Simulation summary

Calculations on the reaction Zn(C2H5)2* → Zn(C2H5)* + C2H5* on Rh(111) precovered with 5.0 C2H5 per nm² (1.01 nm² cell) with RPBE//rev-vdW-DF2 (remark: the saddle has no imaginary mode on a rigid slab; getting through the layer probably has a higher barrier; the saddle is mainly another motion than the bond's breaking) yield an apparent activation energy relative to the gas-phase reactant of 1.68 eV.

Calculations on the reaction Ru(dmpd)2* → Ru(dmpd)* + dmpd* on Ru(0001) precovered with 7.5 O per nm² (1.59 nm² cell, dmpd: 2,4-dimethylpentadienyl) with RPBE//rev-vdW-DF2 (remark: the barrier may be far too high, as the path may not begin at the reactant's lowest pose; any barrier to entering the layer is left out; DFT didn't follow the whole path; the saddle is mainly another motion than the bond's breaking) yield an apparent activation energy relative to the gas-phase reactant of 2.78 eV.

Calculations on the reaction MoCp(CO)2(NO)* → MoCp(CO)(NO)* + CO* on Mo(321) precovered with 10.8 NH per nm² (slab area 1.67 × 10⁻¹⁴ cm² per cell) with RPBE//rev-vdW-DF2 (remark: the saddle has no imaginary mode on a rigid slab; an earlier saddle may be higher) yield an apparent activation energy relative to the gas-phase reactant of 1.54 eV.

With RPBE//rev-vdW-DF2, we obtain for the reaction IrCp(CO)2* → IrCp(CO)* + CO* on Ir(111) precovered with 1.2 (Cp) per nm² (1.61 nm² cell) an apparent activation energy relative to the gas-phase reactant of -0.64 eV.